Computed values

We ran r2SCAN meta-GGA on Pb3Si5 [Cm] and found that its mean distance from Pb to its 4 nearest neighbours is 2.712 Å.
When SnPbGeSi [I212121, orthorhombic] is calculated with r2SCAN meta-GGA, the mean distance from Pb to its 4 nearest neighbours is 2.819 Å.